Simulation summary

formula  symmetry  system  method  net unpaired spin on all copper atoms combined [electrons]  net unpaired spin on all hafnium atoms combined [electrons]  net unpaired spin on all magnesium atoms combined [electrons]  net unpaired spin on all oxygen atoms combined [electrons]
monoclinic HfO2  P21/c  Mg on Hf's site next to interstitial Cu, charge +2, spin 1/2, about C1 symmetry  PBEsol on HSE06 geometries  0.01  -0.03  0.00  1.02